Computed values

formula  space group  case  functional  remark  result
Pt4B  R-3m  -  vdW-DF3-opt2  -  D(E) averaged from about 0.2 eV below to about 0.2 eV above EF 0.653 states/eV per atom
RhPdAs  -  slab cut parallel to the (10-10) plane, thickness: approx. 11 Å, indexing: ordered cell, substitution: Ni for outermost Pd  HISS  -  D(E) averaged from about 0.2 eV below to about 0.2 eV above EF 0.170 states/eV per atom
Ti4InC2P  P-6m2  (11-20) surface, 7.8 Å film  PBEsol  -  D(E) averaged from about 0.2 eV below to about 0.2 eV above EF 0.574 states/eV per atom
Sc3Ru2PdIn3  P-62m  -  r2SCAN+SOC  -  D(E) averaged from about 0.2 eV below to about 0.2 eV above EF 0.753 states/eV per atom
CaZn2GaSi(100) slab  I-4m2  8.0 Å thick  r2SCAN  doubtful  D(E) averaged from about 0.2 eV below to about 0.2 eV above EF 0.277 states/eV per atom
TiSe2  P63/mmc  two-dimensional structure, 1 ML  rev-vdW-DF2  -  D(E) averaged from about 0.2 eV below to about 0.2 eV above EF 0.334 states/eV per atom
Mn2Pt6Ni(001) slab  Fmmm  5.8 Å thick  HSE06  not the ground state  D(E) averaged from about 0.2 eV below to about 0.2 eV above EF 0.451 states/eV per atom; DOS spin polarization near EF -3.43 %; maximum local spin moment 4.420 Bohr magnetons
CaInN  -  slab cut parallel to the (100) plane, thickness: approx. 11 Å, indexing: ordered cell, substitution: Ag for outermost In  PBEsol  -  D(E) averaged from about 0.2 eV below to about 0.2 eV above EF 0.598 states/eV per atom
CaAu2Al(100) slab  Pnma  11.2 Å thick  PBEsol  -  D(E) averaged from about 0.2 eV below to about 0.2 eV above EF 0.505 states/eV per atom
Zr2C(11-20) slab  R-3m  6.6 Å thick  r2SCAN+rVV10  -  D(E) averaged from about 0.2 eV below to about 0.2 eV above EF 0.898 states/eV per atom
Zr4GaSi  -  (101) film, about 8 Å thick (on the ordered crystal's own axes), with Sn for the outermost Ga  optPBE-vdW  -  D(E) averaged from about 0.2 eV below to about 0.2 eV above EF 0.888 states/eV per atom
VSnO4(110) slab  I41md  6.9 Å thick  LDA  -  D(E) averaged from about 0.2 eV below to about 0.2 eV above EF 0.310 states/eV per atom; DOS spin polarization near EF 35.44 %; maximum local spin moment 1.300 Bohr magnetons
V3Cr4(11-20) slab  R3m  8.1 Å thick  r2SCAN+rVV10  -  D(E) averaged from about 0.2 eV below to about 0.2 eV above EF 0.923 states/eV per atom
YNi2Zn4(101) slab  I4/mmm  11.7 Å thick  LDA  -  D(E) averaged from about 0.2 eV below to about 0.2 eV above EF 0.620 states/eV per atom
CoAg  P-3m1  -  r2SCAN  -  D(E) averaged from about 0.2 eV below to about 0.2 eV above EF 0.526 states/eV per atom; mean carrier speed at the Fermi energy 5.179 10⁵ m/s; DOS spin polarization near EF -48.84 %; maximum local spin moment 2.026 Bohr magnetons
FeNi4Al  C2/m  -  LDA  -  D(E) averaged from about 0.2 eV below to about 0.2 eV above EF 0.819 states/eV per atom; DOS spin polarization near EF -36.14 %; maximum local spin moment 2.729 Bohr magnetons
Ca6NiAs2(10-10) slab  P-62m  6.8 Å thick  LDA  -  D(E) averaged from about 0.2 eV below to about 0.2 eV above EF 0.670 states/eV per atom
SrYZn2Ga2(11-20) slab  P-3m1  4.4 Å thick  r2SCAN+SOC  doubtful  D(E) averaged from about 0.2 eV below to about 0.2 eV above EF 0.621 states/eV per atom
CeRuSn  C2/m  -  r2SCAN  -  D(E) averaged from about 0.2 eV below to about 0.2 eV above EF 0.910 states/eV per atom
CaInAs(100) slab  P4/nmm  12.5 Å thick  WC  -  D(E) averaged from about 0.2 eV below to about 0.2 eV above EF 0.299 states/eV per atom
SrMgPd2Ga  I-4m2  (100) surface, 4.2 Å film  HISS+SOC  doubtful  D(E) averaged from about 0.2 eV below to about 0.2 eV above EF 0.387 states/eV per atom